Calculated properties

Hg₂CdSe₃ [Cc], point defect Sb_{Cd}, 16.7% Sb-doped | HSE06 | calculated widest gap near the Fermi level: 0.518 eV | calculated gap between filled and empty levels: 0.000 eV
NbCo4Ag [F-43m], neutral Ag vacancy, 24-atom cell | HSE06 | density of states within about 0.4 eV of the Fermi level: 0.364 states/eV per atom | spin polarisation near the Fermi level: -6.59 % | net spin moment of the cell: 23.86 μB | largest spin moment on one atom: 2.032 μB
Cu₂Ag₃(110) [I4/mmm], 7.9-Å-thick slab | HSE06 | calculated band gap: 0.00 eV
AlFeCrHf [F4̄3m], point defect Zn_{Fe}, substituted fraction x = 1/8 | r²SCAN | net spin moment of the cell: 24 μB | largest spin moment on one atom: 3.420 μB
AgCo₂ [P3̄m1] | HISS | magnetic moment: 1.38 μB/atom
In₃Ni [P4₂/mnm] | PET-OMat-S (machine-learned potential) | formation energy: -0.06 eV/atom
Mg2ZrTi, (110) film, about 8 Å thick, with Ag for the outermost Mg | PBEsol (remark: doubtful: the cells may be in different spin or electronic states, so their differences needn't come from the stated change) | work function: 3.69 eV
Al₃FeLa₃Si₂ [P6̄2m] | HSE06 | calculated band gap: 0.00 eV